Simulation summary

- (110)Si/SiO₂ structure, interstitial H (charge +1; 3.0 Å into the amorphous SiO2 from the interface; nearest its centre are H at 0.0 Å, O at 1.0 Å and O at 1.8 Å) in a stack: PBEsol on HSE06 geometries (remark: atoms' shifts narrowly missed their lab check; one small model of the interface) initial-state O 1s binding-energy shift caused by the defect (one atom 1.0 Å from the defect's centre) 3.25 eV, initial-state O 1s binding-energy shift caused by the defect (one atom 1.8 Å from the defect's centre) 1.30 eV, initial-state Si 2p binding-energy shift caused by the defect (one atom 2.4 Å from the defect's centre, the lower in value of 2 sorts there) 1.36 eV, initial-state Si 2p binding-energy shift caused by the defect (one atom 2.4 Å from the defect's centre, the higher in value of 2 sorts there) 1.43 eV, initial-state O 1s binding-energy shift caused by the defect (one atom 2.7 Å from the defect's centre) 0.59 eV, initial-state O 1s binding-energy shift caused by the defect (one atom 2.8 Å from the defect's centre, the 3rd highest in value of 3 sorts there) 0.55 eV
- (001)Si/Si₄O₅N₂ structure, interstitial H (charge -1; 4.2 Å into the amorphous Si4O5N2 from the interface; nearest its centre are H at 0.0 Å, Si at 1.5 Å and H at 1.6 Å) in a stack: PBEsol on HSE06 geometries (remark: atoms' shifts narrowly missed their lab check; one small model of the interface) initial-state O 1s binding-energy shift caused by the defect (one atom 4.3 Å from the defect's centre) -0.51 eV